Calculated properties

We ran TASK on B at the Si site with added H near the SiO₂/Si(001) interface, interface structure 3 (7.7 Å into the Si from interface 1) (remark: one site in one model; shallow levels aren't counted) and found that its q for all EF within the Si band gap is 0.00 e.